DFT results

With GGA-PBEsol, we obtain for perovskite BaTiO3 with 2 Ba replaced by Ca and 2 Ti by Hf in a supercell of 8 formula units (single SQS, zero stress, Cm, pseudocubic a ≤ b ≤ c, monodomain, 0 K, clamped) (remark: the same calculation in r2SCAN+rVV10 missed its lab check; functionals disagree over twofold along one direction; the cell is polar, so this may be a frozen ferroelectric's response; its symmetry isn't settled) a Tr(ε_static)/3 of 52.6, a static dielectric constant along a of 65.7, a static dielectric constant along b of 65.7 and an ε_c(0) of 26.2.
With HSE, we obtain for Y on La's site in hexagonal La2O3 in P-3m1 (charge +1, spin 1/2, about C1 symmetry, nucleus: O with 1 Y at 2.26 Å and 3 La at 2.38 to 2.49 Å, 3.01 Å from the atom with the most spin) a PAW-sphere p spin population of the atom of 0.029 electrons.
With r²SCAN, we obtain for an O atom (neighbours Ga at 1.89 Å (which has 4 O), Zn at 1.97 Å (4 O), Zn at 2.06 Å (4 O), Zn at 2.08 Å (3 O); 2.61 Å from the defect) at an O vacancy holding one H (charge -1; as H on metal; the missing O was bonded to 2 Ga and 2 Zn; nearest metals Zn at 1.3 Å, Ga at 1.9 Å, Ga at 2.4 Å, Zn at 2.5 Å and Zn at 2.9 Å) in amorphous In-Ga-Zn-O (In:Ga:Zn = 1:1:4) (remark: not checked against measurements; a learned potential made the glass; metals trap two of the electrons, and in HSE06 such forms are almost never as stable as charge +1; without the cell's charged background, about 0.2 eV higher per unit of positive charge; with the core hole its sign may differ) an initial-state O 1s core-level binding energy shift relative to the O average in the defect-free film of 0.74 eV and an O 1s binding energy shift in the initial-state approximation, relative to the same atom without the defect of 0.76 eV.
With PBEsol + Landauer transport, we obtain for the Σ9 (221) twin boundary in B20 CoSi (remark: the same calculation in r2SCAN missed its lab check on pure metals' clean boundaries; sensitive to the cell, as the crystal has few channels; its magnetic state is unsure) a spin-up areal resistance of 52.3 fΩ m² and an AR_↓ of 52.3 fΩ m².
Calculations on the reaction OH* + H* → O* + H2(g) (elimination from an adsorbed fragment; the group's H leaves with the other site's H, and its O atom bonds to that site) at two neighbouring top atoms (Al-OH and Al-H) on otherwise hydrogen-covered AlN(0001) surface (3/4 ML H, 1.00 nm² supercell) with r²SCAN+rVV10 (remark: the surface rearranged as it relaxed) yield a new O-Al bond length in the product of 1.87 Å.
Calculations on an O atom (neighbours Ga at 1.89 Å (which has 4 O), Ga at 1.91 Å (4 O), Zn at 1.95 Å (4 O); 2.12 Å from the defect) at an O vacancy (charge +2; the missing O was bonded to 2 In and 1 Ga; nearest metals Ga at 2.0 Å, In at 2.4 Å, Zn at 2.8 Å, Ga at 2.8 Å and In at 2.8 Å) in reduced-density amorphous InGaZnO4 (ρ = 4.75 g cm⁻³) with r²SCAN with a full core hole (remark: such values missed their lab check; a learned potential made the glass; includes a lasting rearrangement of the glass) yield an O K-edge XAS onset shift vs. the same atom in the defect-free structure of 0.28 eV and an O K-edge absorption centroid shift relative to the same atom without the defect of -0.05 eV.
With r²SCAN, we obtain for the O_i defect in dimolybdenum carbide (Mo2C) in Pbcn, No. 60 (other low-energy O position, 6 Mo + 2 C coordination, distance to nearest ideal Mo site 2.04 Å) a Bader charge on O of -1.24 e and a V_Bader(O) of 8.3 Å^3.
Calculations on Pt(111)-supported Bi4 cluster (lowest-energy non-flat-lying structure) with r²SCAN+rVV10 (remark: the program warned about an electronic state) yield a shortest Bi-Bi internuclear distance in the cluster of 3.06 Å, a shortest distance to a surface Pt atom of 2.66 Å, a total Bader charge of the cluster of 1.79 e, a sum of the Hirshfeld spin moments of the cluster atoms of 0.0 μB and a metal–support adhesion energy of the whole cluster, with the free cluster held in its adsorbed shape (positive if bound) of 8.09 eV.